Simulation summary

With MS-B86bl, we obtain for a (10-11) slab of GaSiO3 (space group P-31m, #162) (10.1 Å thin film) a conduction band minimum below the vacuum level of 3.27 eV.
Calculations on a (100) slab of Al4InP4As (space group Imm2, #44) (7.9 Å thin film) with HSEsol+SOC yield a conduction band minimum below the vacuum level of 4.12 eV.
With SG4, we obtain for the (001) surface of SbP5 (space group P21/m) (5.4 Å film) a conduction band minimum below the vacuum level of 4.36 eV.
Calculations on a (10-10) film of Rb2NaRhBr6 (about 13 Å thick (on the ordered crystal's own axes), with K for the outermost Rb) with sX-LDA yield a conduction band minimum below the vacuum level of 3.75 eV.
With HSE12, we obtain for a (101) slab of MgS (space group P42/mnm, #136) (10.5 Å thin film) a conduction band minimum below the vacuum level of 2.70 eV.
Calculations on the (11-20) surface of GaAl3N2P2 (space group P3m1) (8.7 Å film) with DFT-PBEsol yield a conduction band minimum below the vacuum level of 4.15 eV.
With DFT-PBEsol, we obtain for a (100) slab of HoSF (space group P4/nmm, #129) (3.7 Å thin film) a conduction band minimum below the vacuum level of 5.81 eV.
With HSE12, we obtain for a (010) slab of Zn2Hg2STe3 (space group Cm, #8) (10.8 Å thin film) a conduction band minimum below the vacuum level of 3.94 eV.